We ran r2SCAN meta-GGA on the (001) face of FePt2 (I4/mmm, No. 139) (17.0 Å film) and found that its work function is 5.1 eV.